We ran r2SCAN+rVV10 on the K₂Cd₃Te₄(111) surface (Pnma) and found that its surface energy σ is 0.4 J/m2.
We ran PBEsol on Sc₄ZrN₅ (I4/mmm) and found that its net magnetization is 0.0 μB per atom.
When Li₂ZrN₂ (R3̄m) is calculated with r²SCAN, the volumetric mass density is 4.22 g/cm3 and the E_coh per atom is 4.63 eV/atom.
We ran r²SCAN on La₂AlGeO₆ (C2/m) and found that its enthalpy of formation is -3.0 eV/atom.
We ran r²SCAN on BaSr₄O₅ (P3̄m1) and found that its enthalpy of formation is -2.9 eV/atom.
We ran r²SCAN on PtSnGe (F4̄3m) and found that its atomic volume is 21 Å^3/atom.
When Al₂Si₂O₇ (P1̄) is calculated with HSE06, the theoretical Eg^dir is 7.28 eV.
When GeSeS (I2₁2₁2₁) is calculated with DD-RSH-CAM with spin-orbit coupling, the theoretical DD-RSH-CAM direct–fundamental gap difference Eg,dir − Eg is 0.21 eV.
When Ca₂Zr₃O₈ (C2/m) is calculated with HSE06, the enthalpy of formation is -3.4 eV/atom.
We ran r2SCAN+rVV10 on In₄SbP₃ (I4̄2m) and found that its atomic volume is 28 Å^3/atom.
We ran r2SCAN+rVV10 on SiP2O7NH3 (P3) and found that its atomic volume is 10 Å^3/atom.
When the SiI₂(001) surface (Pnma) is calculated with r2SCAN+rVV10, the VBM depth below vacuum is 5.3 eV.
We ran HSE06 on KCuHfS₃ (Cmcm) and found that its enthalpy of formation is -1.4 eV/atom.
When BaSr2AlO4F (I4/mcm) is calculated with an estimate of Ce³⁺'s light (r2SCAN+U ΔSCF and a learned potential's force constants), the estimated Stokes shift for trivalent cerium is 0.12 eV and the estimated PL linewidth of each Ce(III) doublet component at T = 300 K is 139 meV.
We ran r2SCAN+rVV10 on K₂Ti₃Te₄ (C2/m) and found that its atomic volume is 31 Å^3/atom.
We ran r²SCAN on CsSc2ThTe2 (P4/mmm) and found that its atomic volume is 31 Å^3/atom.
When CoAlGeO₅ (P1̄) is calculated with r²SCAN, the shear elastic modulus is 110 GPa and the Young modulus is 273 GPa.
We ran r2SCAN+rVV10 on Lu2ZrN2 (P-3m1) and found that its theoretical energy band gap is 0.0 eV.
When Ru₅Os₃PdPt (R3m) is calculated with r²SCAN, the shear elastic modulus is 169 GPa and the Young modulus is 432 GPa.
We ran r2SCAN+rVV10 on the (021) surface of Ca2Pd2Ge (Cmce) and found that its WF is 2.6 eV.
We ran HSE06 on Ba6SrO7 (R-3) and found that its theoretical energy band gap is 3.5 eV.
We ran revTPSS on OsIrAl₃ (Cmcm) and found that its volumetric mass density is 11.32 g/cm3 and its Fermi-level density of states is 0.05 per eV per atom.
We ran r2SCAN+rVV10 on Cd3ZnBe2S6 (I-42d) and found that its theoretical Eg^dir is 2.62 eV.
We ran r²SCAN on BaNiP (P6₃/mmc) and found that its bulk modulus K is 74 GPa.
We ran r²SCAN on Mg3Co4Al8 (Fm-3m) and found that its net magnetization is 0.0 μB per atom.
We ran r²SCAN on CaCo(BO₃)₂ (R3̄) and found that its atomic volume is 10 Å^3/atom.
When the Na₂HfTe₃(131) surface (C2/m) (slab: large) is calculated with the study of adsorption in HSE06 (starting from r2SCAN+rVV10's structures), the E_ads of CO (HSE06) is -0.70 eV.
We ran r²SCAN on Ni₃IrAs₄Se₄ (P1) and found that its atomic volume is 17 Å^3/atom.
When the (31-1) surface of Li2Ta5Os3Ir3Al2Sn3 (C2) is calculated with r²SCAN (remark: may be polar), the surface energy σ is 2.2 J/m2.
We ran r2SCAN+rVV10 on Zn₄GeTe₅ (P3m1) and found that its shear elastic modulus is 25 GPa and its Young modulus is 65 GPa.
We ran r²SCAN on Ti₄Pt₂B₉ (P3m1) (no spin) and found that its enthalpy of formation is -0.9 eV/atom.
When ZrNbGa₄ (C2/m) is calculated with r²SCAN, the enthalpy of formation is -0.5 eV/atom.